Computed values

Compound  Symmetry  Case  Functional  Elastic strain energy [meV per atom]  Average of the two in-plane principal stresses (tension taken as positive) [GPa]
CuCdGaS3  Cm, monoclinic  (001) biaxial strain, ε = -3%  PET-OMAD-S (machine-learned potential)  10.60  -2.869
B3 MgSe  -  (111) biaxial strain, ε = -1.2%  MACE-MPA-0 (machine-learned potential)  2.314  -1.154